Calculated properties

Crystal & Case & Theory & Remark & ω$_{max}$(Γ) [cm-1] & measured \\
\hline
4H-Ge & +1.5% biaxial strain in the (0001) plane & Tersoff (force field) & without LO-TO splitting & 325 & unstrained Ge (diamond type, Fd-3m): highest zone-centre phonon = 301 cm⁻¹ (Raman scattering) \\